Within harmonic transition-state theory on rev-vdW-DF2, the reaction Rh(cod)(Cp)* → Rh(cyclo[CCHCHCHCH])(cod)* + H* on Rh(211) precovered with 7.3 CO per nm² (1.78 nm² cell, cod: 1,5-cyclooctadiene) (remark: this method missed its lab check on clean surfaces' barriers; an adsorbate's ring lies on the surface, and has nearly left its metal; may be too fast, as any rise to the separated fragments isn't counted) is found to have a log10 of the forward rate constant in s⁻¹ at 200 °C of 3.5, a log10 of the forward rate constant in s⁻¹ at 300 °C of 5.1 and a log10 of the forward rate constant in s⁻¹ at 400 °C of 6.3.
Within harmonic transition-state theory on optB88-vdW//rev-vdW-DF2, CHCHCHCHCCH2C* dissociation to CHCCHCHCCH2C* + H* at the (100) surface of iridium (remark: the same calculation in rev-vdW-DF2 missed its lab check on barriers) is found to have a log10 of the forward rate constant in s⁻¹ at 200 °C of 11.7, a log10 of the forward rate constant in s⁻¹ at 300 °C of 11.9, a log10 of the forward rate constant in s⁻¹ at 400 °C of 12.1 and a log10 of the backward rate constant in site⁻¹ s⁻¹ at 300 °C and unit coverages of 5.6.
the Mo–(CH3)3CN bond scission step Mo((CH3)3CN)2(N(CH3)2)2* → Mo((CH3)3CN)(N(CH3)2)2* + (CH3)3CN* on an Mo(110) surface carrying 24.0 B atoms nm⁻² (supercell area of 1.75 nm²) was studied in harmonic transition-state theory on r2SCAN+rVV10//rev-vdW-DF2 (remark: the same calculation in rev-vdW-DF2 missed its lab check on clean surfaces' barriers; the saddle has no imaginary mode on a rigid slab; the surface itself rearranges; the search may have missed a lower arrangement of the layer; DFT didn't follow the whole path; may be too fast, as any rise to the separated fragments isn't counted), where its log10 of the forward rate constant in s⁻¹ at 200 °C equals -0.2, its log10 of the forward rate constant in s⁻¹ at 300 °C equals 2.3, its log10 of the forward rate constant in s⁻¹ at 400 °C equals 4.0 and its common logarithm of the reaction probability per molecule striking the surface from the gas at 300 °C equals 0.0.
the reaction Ru(cymene)(tmm)* → Ru(CH2C(CH)CH2)(cymene)* + H* on Ru(0001) precovered with 7.5 CO per nm² (1.59 nm² cell, cymene: p-cymene, tmm: trimethylenemethane) was studied in harmonic transition-state theory on rev-vdW-DF2 (remark: this method missed its lab check on clean surfaces' barriers; a lower path may have been missed; may be too fast, as any rise to the separated fragments isn't counted), where its log10 of the forward rate constant in s⁻¹ at 200 °C equals 10.7, its log10 of the forward rate constant in s⁻¹ at 300 °C equals 11.1 and its log10 of the forward rate constant in s⁻¹ at 400 °C equals 11.4.
SiH4(ads) → SiH3(ads) + H(ads) on Si-terminated CoSi2(111), iPr-dad-precovered at 0.7 nm⁻² (1.49 nm² cell, iPr-dad: 1,4-diisopropyl-1,4-diazabutadiene) was studied in harmonic transition-state theory on rev-vdW-DF2 (remark: this method missed its lab check on clean surfaces' barriers; DFT didn't follow the whole path), where its log10 of the forward rate constant in s⁻¹ at 200 °C equals 7.7, its log10 of the forward rate constant in s⁻¹ at 300 °C equals 8.4, its log10 of the forward rate constant in s⁻¹ at 400 °C equals 8.9, its log10 of the backward rate constant in site⁻¹ s⁻¹ at 300 °C and unit coverages equals 0.9 and its log10 of the reactive sticking probability at 300 °C, assuming no blocking by the layer equals -3.2.